According to GGA-PBEsol, the neutral Tiᵢ defect in TiNbAlC (P-3m1) (32-atom simulation cell) has a DOS within ~0.4 eV of EF of 0.451 states/eV per atom.
At the DFT-LDA level, Li₄Fe₄S₄TeSe₃ (P3m1) shows a DOS within ~0.4 eV of EF of 0.629 states/eV per atom and an energy relative to the composition-weighted average of LiFeSSe and LiFeSTe in their P3m1 forms of -4.539 meV atom⁻¹.
According to LDA (VWN), TiSSe (P3m1) has a DOS within ~0.4 eV of EF of 0.306 states/eV per atom.
At the GGA-PBEsol level, the neutral V_Fe defect in FePdSi₄ (R-3m) (24-atom simulation cell) shows a DOS within ~0.4 eV of EF of 0.417 states/eV per atom.
At the GGA-PBEsol level, Na₂AuSn (F-43m) shows a DOS within ~0.4 eV of EF of 0.335 states/eV per atom.
According to PBE+D3(BJ), Cu (copper) has a DOS within ~0.4 eV of EF of 0.280 states/eV per atom.
According to DFT-LDA, N substituting for O in α-SnO (P4/nmm) (5% N) has a DOS within ~0.4 eV of EF of 0.089 states/eV per atom.
At the GFN1-xTB (tight binding) level, the P_S defect in NbSSe (R3m) (with 14.3% phosphorus) shows a DOS within ~0.4 eV of EF of 0.908 states/eV per atom.